Task: estimate the Boltzmann equation in r2SCAN result for Al4GeO8 (space group C2/m).
Answer: ratio of coherence conductivity κc to total lattice thermal conductivity κL at 300 K (BTE with the r2SCAN functional) 1.81 %, lattice thermal conductivity anisotropy ratio κ_max/κ_min at 300 K (BTE, r2SCAN) 2.54, lowest directional κL at 300 K (r2SCAN, phonon BTE) 16.27 W m-1 K-1, r2SCAN BTE mode-averaged phonon linewidth normalized by frequency at 300 K 0.83 %, mean κ_lat at T = 300 K obtained by solving the phonon Boltzmann equation with r2SCAN force constants 26.93 W m-1 K-1 and direction-averaged κL (r2SCAN, 300 K, 20 nm grains) 9.46 W m-1 K-1

Task: estimate the Boltzmann equation in r2SCAN+rVV10 result for CdMnAl4S8 (space group P-4).
Answer: ratio of coherence conductivity κc to total lattice thermal conductivity κL at 300 K (BTE with the r2SCAN functional) 2.00 % and r2SCAN BTE mode-averaged phonon linewidth normalized by frequency at 300 K 1.00 %

Task: estimate the Boltzmann equation in r2SCAN result for La5B4N9 (space group Pbcm).
Answer: ratio of coherence conductivity κc to total lattice thermal conductivity κL at 300 K (BTE with the r2SCAN functional) 20.28 % and r2SCAN BTE mode-averaged phonon linewidth normalized by frequency at 300 K 2.19 %

Q: What does Boltzmann equation in r2SCAN give for Sr4Ta2O9 (space group P-3c1)?
A: The ratio of coherence conductivity κc to total lattice thermal conductivity κL at 300 K (BTE with the r2SCAN functional) is 24.79 %, the lattice thermal conductivity anisotropy ratio κ_max/κ_min at 300 K (BTE, r2SCAN) is 1.22, the lowest directional κL at 300 K (r2SCAN, phonon BTE) is 1.70 W m-1 K-1, the r2SCAN BTE mode-averaged phonon linewidth normalized by frequency at 300 K is 3.81 % and the average κL (r2SCAN, 300 K) is 1.82 W m-1 K-1.

Task: estimate the Boltzmann equation in r2SCAN result for orthorhombic perovskite cadmium metastannate.
Answer: ratio of coherence conductivity κc to total lattice thermal conductivity κL at 300 K (BTE with the r2SCAN functional) 12.00 %, lattice thermal conductivity anisotropy ratio κ_max/κ_min at 300 K (BTE, r2SCAN) 1.15, lowest directional κL at 300 K (r2SCAN, phonon BTE) 3.83 W m-1 K-1, r2SCAN BTE mode-averaged phonon linewidth normalized by frequency at 300 K 3.20 % and mean κ_lat at T = 300 K obtained by solving the phonon Boltzmann equation with r2SCAN force constants 4.06 W m-1 K-1

Q: What does Boltzmann equation in r2SCAN give for BaZnOTe (space group P63mc)?
A: The ratio of coherence conductivity κc to total lattice thermal conductivity κL at 300 K (BTE with the r2SCAN functional) is 1.30 %, the lattice thermal conductivity anisotropy ratio κ_max/κ_min at 300 K (BTE, r2SCAN) is 2.38, the lowest directional κL at 300 K (r2SCAN, phonon BTE) is 2.25 W m-1 K-1, the r2SCAN BTE mode-averaged phonon linewidth normalized by frequency at 300 K is 2.04 % and the average κL (r2SCAN, 300 K) is 4.32 W m-1 K-1.

Q: What does Boltzmann equation in r2SCAN give for Zr3SiO8 (space group P-43m)?
A: The ratio of coherence conductivity κc to total lattice thermal conductivity κL at 300 K (BTE with the r2SCAN functional) is 6.41 %, the lattice thermal conductivity anisotropy ratio κ_max/κ_min at 300 K (BTE, r2SCAN) is 1.00, the lowest directional κL at 300 K (r2SCAN, phonon BTE) is 7.40 W m-1 K-1, the r2SCAN BTE mode-averaged phonon linewidth normalized by frequency at 300 K is 1.68 %, the mean κ_lat at T = 300 K obtained by solving the phonon Boltzmann equation with r2SCAN force constants is 7.40 W m-1 K-1 and the direction-averaged κL (r2SCAN, 300 K, 20 nm grains) is 3.66 W m-1 K-1.

Q: What does Boltzmann equation in r2SCAN give for LaLuS3 (space group Pnma)?
A: The ratio of coherence conductivity κc to total lattice thermal conductivity κL at 300 K (BTE with the r2SCAN functional) is 10.97 %, the lattice thermal conductivity anisotropy ratio κ_max/κ_min at 300 K (BTE, r2SCAN) is 1.49, the lowest directional κL at 300 K (r2SCAN) is 1.60 W m-1 K-1, the r2SCAN BTE mode-averaged phonon linewidth normalized by frequency at 300 K is 2.46 % and the mean κ_lat at T = 300 K obtained by solving the phonon Boltzmann equation with r2SCAN force constants is 1.92 W m-1 K-1.

Q: What does Boltzmann equation in r2SCAN give for Sr4Ti3O10 (space group I4/mmm)?
A: The ratio of coherence conductivity κc to total lattice thermal conductivity κL at 300 K (BTE with the r2SCAN functional) is 27.90 %, the κL,max/κL,min (r2SCAN, 300 K) is 2.22, the lowest directional κL at 300 K (r2SCAN) is 2.21 W m-1 K-1, the mean relative phonon linewidth at 300 K (r2SCAN) is 5.3 % and the mean κ_lat at T = 300 K obtained by solving the phonon Boltzmann equation with r2SCAN force constants is 4.00 W m-1 K-1.

Task: estimate the Boltzmann equation in r2SCAN+rVV10 result for Ga4SbP3 (space group Amm2).
Answer: ratio of coherence conductivity κc to total lattice thermal conductivity κL at 300 K (BTE with the r2SCAN functional) 0.27 %, lattice thermal conductivity anisotropy ratio κ_max/κ_min at 300 K (BTE, r2SCAN) 1.33, lowest directional κL at 300 K (r2SCAN, phonon BTE) 24.95 W m-1 K-1, r2SCAN BTE mode-averaged phonon linewidth normalized by frequency at 300 K 0.66 % and direction-averaged lattice thermal conductivity κL at 300 K from dispersion-corrected r2SCAN 28.22 W m-1 K-1

Task: estimate the Boltzmann equation in r2SCAN result for K2SnS3 (potassium trithiostannate) (space group P-1).
Answer: ratio of coherence conductivity κc to total lattice thermal conductivity κL at 300 K (BTE with the r2SCAN functional) 27.00 %, lattice thermal conductivity anisotropy ratio κ_max/κ_min at 300 K (BTE, r2SCAN) 1.76, lowest directional κL at 300 K (r2SCAN, phonon BTE) 0.48 W m-1 K-1, r2SCAN BTE mode-averaged phonon linewidth normalized by frequency at 300 K 6.50 % and average κL (r2SCAN, 300 K) 0.60 W m-1 K-1

Q: What does Boltzmann equation in r2SCAN give for MgMoN2 (space group P63/mmc)?
A: The ratio of coherence conductivity κc to total lattice thermal conductivity κL at 300 K (BTE with the r2SCAN functional) is 0.25 %, the lattice thermal conductivity anisotropy ratio κ_max/κ_min at 300 K (BTE, r2SCAN) is 2.20, the lowest directional κL at 300 K (r2SCAN, phonon BTE) is 30.53 W m-1 K-1, the r2SCAN BTE mode-averaged phonon linewidth normalized by frequency at 300 K is 0.42 % and the mean κ_lat at T = 300 K obtained by solving the phonon Boltzmann equation with r2SCAN force constants is 55.02 W m-1 K-1.

Task: estimate the Boltzmann equation in r2SCAN result for CaAl12O19 (calcium hexaluminate) (space group P6_3mc).
Answer: ratio of coherence conductivity κc to total lattice thermal conductivity κL at 300 K (BTE with the r2SCAN functional) 38.44 % and r2SCAN BTE mode-averaged phonon linewidth normalized by frequency at 300 K 2.77 %

Q: What does Boltzmann equation in r2SCAN give for BeP2 (beryllium diphosphide) (space group C2/c)?
A: The ratio of coherence conductivity κc to total lattice thermal conductivity κL at 300 K (BTE with the r2SCAN functional) is 0.34 %, the lattice thermal conductivity anisotropy ratio κ_max/κ_min at 300 K (BTE, r2SCAN) is 1.19, the lowest directional κL at 300 K (r2SCAN, phonon BTE) is 76.51 W m-1 K-1, the r2SCAN BTE mode-averaged phonon linewidth normalized by frequency at 300 K is 0.22 % and the mean κ_lat at T = 300 K obtained by solving the phonon Boltzmann equation with r2SCAN force constants is 85.54 W m-1 K-1.

Q: What does Boltzmann equation in r2SCAN give for wurtzite-derived Mg2SbN3?
A: The ratio of coherence conductivity κc to total lattice thermal conductivity κL at 300 K (BTE with the r2SCAN functional) is 0.36 %, the lattice thermal conductivity anisotropy ratio κ_max/κ_min at 300 K (BTE, r2SCAN) is 1.25, the lowest directional κL at 300 K (r2SCAN, phonon BTE) is 38.33 W m-1 K-1, the r2SCAN BTE mode-averaged phonon linewidth normalized by frequency at 300 K is 0.48 % and the average κL (r2SCAN, 300 K) is 41.7 W m-1 K-1.

Q: What does Boltzmann equation in r2SCAN give for DyAgTe2 (space group P-42_1m)?
A: The ratio of coherence conductivity κc to total lattice thermal conductivity κL at 300 K (BTE with the r2SCAN functional) is 16.00 %, the lattice thermal conductivity anisotropy ratio κ_max/κ_min at 300 K (BTE, r2SCAN) is 1.01, the lowest directional κL at 300 K (r2SCAN, phonon BTE) is 1.01 W m-1 K-1, the mean relative phonon linewidth at 300 K (r2SCAN) is 6.1 % and the mean κ_lat at T = 300 K obtained by solving the phonon Boltzmann equation with r2SCAN force constants is 1.01 W m-1 K-1.